Computed values

Within r²SCAN, largely disordered Cd on amorphous HfO2 with 4.5 O/nm² between them (remark: a learned potential made the glass; this method failed its lab check) is found to have an effective work function (EWF) of 4.820 eV.
Within r²SCAN+rVV10, P4/nmm InBi(102) on I41/amd Sn(100) is found to have an interface separation energy of 0.58 J/m^2, a minimum distance across the interface d_min of 2.92 angstrom and a contact potential difference (CPD) of -0.01 eV.
Au(111) on Ga-ended Ti2GaC(0001) (211 MAX structure) was studied in r²SCAN+rVV10, where its vertical distance across the interface equals 2.15 angstrom.
Within r²SCAN with HSE06 band edges, c-BN(110) covered by ScAg4 (remark: this method failed its lab check) is found to have a Schottky barrier Φn of 2.43 eV and a Schottky barrier Φp of 3.35 eV.
Nb2O5(100) (B-type pentoxide structure) with an Ag(111) overlayer was studied in r²SCAN+rVV10 (remark: this method failed a lab check: a work of adhesion's change between two substrates), where its work of interfacial separation per unit area equals 0.66 J/m^2, its interfacial work of adhesion (bounded above by 2γ of the metal) equals 0.66 J/m^2 and its contact angle θ equals 118 degrees.
Within r²SCAN+rVV10 with HSE06 band edges, P63mc AlN(0001)A on Pnnm InS(101) is found to have an Ev(film) - Ev(substrate) of -1.33 eV and an Ec(film) - Ec(substrate) of 2.43 eV.
H-terminated diamond(100) covered by YGa6 was studied in r²SCAN with HSE06 band edges (remark: this method failed its lab check), where its Schottky barrier Φn equals 4.91 eV and its Schottky barrier Φp equals 0.38 eV.
the a-Ta0.7Lu0.3O2.2/4H-SiC interface was studied in r²SCAN with hybrid band edges (remark: a learned potential made the glass; this method failed a lab check: barrier for electrons), where its conduction band offset (insulator minus the semiconductor) equals 0.248 eV.
Within r²SCAN+rVV10 with HSE06 band edges, ZrO2(100) (polar orthorhombic hafnia structure) with a Sn(100) overlayer is found to have a Schottky barrier Φn of 1.40 eV.
a hexagonal PtSb(10-11)/cubic SiC2N4(100) junction was studied in r²SCAN+rVV10 (remark: this method failed a lab check: work of separation), where its interface separation energy equals 0.83 J/m^2.
Within r²SCAN+rVV10, Cmcm ScGe2(010) on P4/nmm WO3(001) is found to have a minimum distance across the interface d_min of 2.01 angstrom and a potential step due to the interface dipole of -3.23 eV.
Within r²SCAN, InGaAs2(110) covered by YH2 is found to have an interfacial energy γ of 0.16 J/m^2.
Pm-3m RbCaF3(110) on I-42d CuGaTe2(110) was studied in r²SCAN+rVV10 with HSE06 band edges, where its Ev(film) - Ev(substrate) equals -5.34 eV and its Ec(film) - Ec(substrate) equals 2.18 eV.
an orthorhombic CaAg(001)/antifluorite Ir2P(110) junction was studied in r²SCAN+rVV10, where its interface separation energy equals 2.93 J/m^2, its minimum distance across the interface d_min equals 2.83 angstrom and its contact potential difference (CPD) equals -1.90 eV.
Within r²SCAN+rVV10, HfO2(001) (baddeleyite structure) with a Cr(110) overlayer (remark: this method failed a lab check: a work of adhesion's change between two substrates) is found to have a work of interfacial separation per unit area of 2.17 J/m^2, an interfacial work of adhesion (bounded above by 2γ of the metal) of 2.17 J/m^2 and a contact angle θ of 108 degrees.
Within r²SCAN, Si(110) covered by Gd is found to have an interfacial energy γ of -2.38 J/m^2.